{"compound": "initially unpassivated NbN(100) with hydrogen adsorbed to an areal density of 5.2 atoms/nm²", "system": "reaction H(g) → H(surface), surface area of 0.78 nm² per cell", "method": "rev-vdW-DF2//r²SCAN+rVV10", "remark": "not checked against measurements; a rebuilt layer, which a real surface needn't reach", "integral reaction energy at this coverage, averaged from zero coverage [eV]": -2.43}